First-principles data

Within DFT (r2SCAN), Pt2 Si2 Sm1 (space group #129) is found to have a resistivity times mean free path along worst axis of 24.3 ×10⁻¹⁶ Ω m².
Within DFT (r2SCAN), Sr2MgCu3Sb4 (space group P-4m2) is found to have a volume of 24 Å³/atom.
Ag1 Cl6 Na1 Zn2 (space group #15) was studied in r²SCAN + spin-orbit coupling, where its valence spin splitting equals 0.00 meV, its valence spin splitting coefficient α equals 0.00 eV Å, its conduction spin splitting equals 0.00 meV and its conduction spin splitting coefficient α equals 0.00 eV Å.
C₁₆H₂₃N₃O₆ (space group #1) was studied in r²SCAN+rVV10, where its elastic constant (C45) equals 0.3 GPa, its elastic constant (C46) equals 0.1 GPa and its elastic constant (C56) equals -0.8 GPa.
Hf3 Ni7 Si4 (space group #12) was studied in DFT (r2SCAN), where its reflectance (450 nm) equals 47 %, its reflectance (550 nm) equals 52 %, its reflectance (633 nm) equals 53 % and its reflectance (650 nm) equals 53 %.
Cr1 Ru1 Ta1 V1 (space group #99) was studied in DFT (r2SCAN) (remark: metallic, and in good metals electrons carry most of the heat), where its bulk over shear modulus equals 2.34, its longitudinal sound speed equals 5.90 km/s, its transverse sound speed equals 3.08 km/s, its mean sound speed equals 3.44 km/s, its Debye temperature equals 426 K and its minimum lattice thermal conductivity equals 1.2 W/(m K).
Al2 Co1 La3 O9 (space group #164) was studied in r²SCAN+U, where its electron density of states mass equals 4.0 m_e, its effective density of conduction states at 300 K equals 2e+20 per cm³, its distance to the next conduction band equals 0.35 eV, its hole mass equals 5.0 m_e, its hole density of states mass equals 17 m_e and its effective density of valence states at 300 K equals 1.7e+21 per cm³.
Within r²SCAN+U, Cr1 O6 P2 (space group #15) is found to have an electron mass (at 10° from the normal to the bc plane) of 26 m_e and an electron mass (along b) of 48 m_e.